First-principles data

We ran RPBE on r2SCAN geometries on dissolved Rh in TiB2 in P6/mmm (rich limits set by the pure elements or spontaneous vacancies, ignoring other compounds) (remark: not checked against measurements; may not be converged with the cell's size; this route is in doubt) and found that its equilibrium E_a for interstitial diffusion from the ground-state site, Ti-rich is 5.98 eV and its equilibrium E_a for interstitial diffusion from the ground-state site, B-rich is 8.84 eV.
We ran r2SCAN on dissolved In in HfC in Fm-3m (rich limits set by the pure elements or spontaneous vacancies, ignoring other compounds) (remark: not checked against measurements) and found that its equilibrium E_a for interstitial diffusion from the ground-state site, Hf-rich is 7.59 eV and its equilibrium E_a for interstitial diffusion from the ground-state site, C-rich is 9.00 eV.
We ran r2SCAN on solute Mg atoms in IrSi in No. 62 (rich limits set by the pure elements or spontaneous vacancies, ignoring other compounds) (remark: not checked against measurements) and found that its equilibrium E_a for interstitial diffusion from the ground-state site, Ir-rich is 2.76 eV and its equilibrium E_a for interstitial diffusion from the ground-state site, Si-rich is 3.60 eV.
When solute Ni atoms in CZr in No. 225 (rich limits set by the pure elements or spontaneous vacancies, ignoring other compounds) is calculated with optB86b-vdW on r2SCAN geometries (remark: not checked against measurements), the equilibrium E_a for interstitial diffusion from the ground-state site, Zr-rich is 3.62 eV and the equilibrium E_a for interstitial diffusion from the ground-state site, C-rich is 2.43 eV.
When solute Ir atoms in Mo3Si in No. 223 (rich limits set by the pure elements or spontaneous vacancies, ignoring other compounds) is calculated with optB86b-vdW on r2SCAN geometries (remark: not checked against measurements), the equilibrium E_a for interstitial diffusion from the ground-state site, Mo-rich is 7.14 eV and the equilibrium E_a for interstitial diffusion from the ground-state site, Si-rich is 6.47 eV.
When solute Cr atoms in Si2Ta in No. 180 (rich limits set by the pure elements or spontaneous vacancies, ignoring other compounds) is calculated with RPBE on r2SCAN geometries (remark: not checked against measurements; this route is in doubt), the equilibrium E_a for interstitial diffusion from the ground-state site, Ta-rich is 3.74 eV and the equilibrium E_a for interstitial diffusion from the ground-state site, Si-rich is 4.91 eV.
When solute Mo atoms in NbSi2 in No. 180 (rich limits set by the pure elements or spontaneous vacancies, ignoring other compounds) is calculated with optB86b-vdW on r2SCAN geometries (remark: not checked against measurements), the equilibrium E_a for interstitial diffusion from the ground-state site, Nb-rich is 4.93 eV and the equilibrium E_a for interstitial diffusion from the ground-state site, Si-rich is 6.53 eV.
When solute Os atoms in NTa in No. 187 (rich limits set by the pure elements or spontaneous vacancies, ignoring other compounds) is calculated with RPBE on r2SCAN geometries (remark: not checked against measurements), the equilibrium E_a for interstitial diffusion from the ground-state site, Ta-rich is 9.38 eV and the equilibrium E_a for interstitial diffusion from the ground-state site, N-rich is 11.27 eV.
When dissolved Re in IrO2 in P42/mnm (rich limits set by the pure elements or spontaneous vacancies, ignoring other compounds) is calculated with PBEsol on r2SCAN geometries (remark: not checked against measurements), the equilibrium E_a for interstitial diffusion from the ground-state site, Ir-rich is 6.82 eV and the equilibrium E_a for interstitial diffusion from the ground-state site, O-rich is 9.48 eV.
When solute Fe atoms in CTa2 in No. 164 (rich limits set by the pure elements or spontaneous vacancies, ignoring other compounds) is calculated with r2SCAN (remark: not checked against measurements), the equilibrium E_a for interstitial diffusion from the ground-state site, Ta-rich is 4.95 eV and the equilibrium E_a for interstitial diffusion from the ground-state site, C-rich is 6.04 eV.
We ran RPBE on r2SCAN geometries on solute Ga atoms in N5Ta4 in No. 87 (rich limits set by the pure elements or spontaneous vacancies, ignoring other compounds) (remark: not checked against measurements; this route is in doubt) and found that its equilibrium E_a for interstitial diffusion from the ground-state site, Ta-rich is 4.36 eV and its equilibrium E_a for interstitial diffusion from the ground-state site, N-rich is 5.80 eV.
When dissolved Ti in Mo2C in Pbcn (rich limits set by the pure elements or spontaneous vacancies, ignoring other compounds) is calculated with r2SCAN (remark: not checked against measurements), the equilibrium E_a for interstitial diffusion from the ground-state site, Mo-rich is 6.66 eV and the equilibrium E_a for interstitial diffusion from the ground-state site, C-rich is 6.91 eV.